Computed values

monoclinic HfO2, H interstitial next to the F interstitial, charge +1, spin 1/2, about C1 symmetry, nucleus: Hf with 7 O at 2.05 to 2.24 Å, 3.06 Å from the atom with the most spin; HSE (remark: the isotropic part lacks core polarization); principal component of A(¹⁷⁷Hf) with the smallest absolute value -6.06 MHz; principal component of A(¹⁷⁷Hf) with the second-largest magnitude -6.38 MHz; principal component of A(¹⁷⁷Hf) with the largest absolute value -6.80 MHz